Simulation summary

Task: estimate the DFT (r2SCAN) result for calcium pyroniobate (C2/m, monoclinic) (+2% biaxial strain in the (001) plane).
Answer: unit-cell edge length a 6.936 Å, b-axis length 9.858 Å, c-axis length 5.358 Å, mass per unit volume 3.499 g/cc, mean nearest-neighbour (NN) spacing 1.943 Å and d_min(O–first shell) 1.835 Å
As measured, unstrained Ca2Nb2O7 (phase not stated) has a density of 4.39 g/cm³.

Q: What does r²SCAN+D3(BJ) give for Sb2TeSe2 (C2/m, monoclinic)?
A: The unit-cell edge length a is 20.10 Å, the b-axis length is 4.113 Å, the c-axis length is 7.103 Å, the mass per unit volume is 6.045 g/cc, the mean nearest-neighbour (NN) spacing is 2.839 Å and the β (conventional cell) is 98.20 °.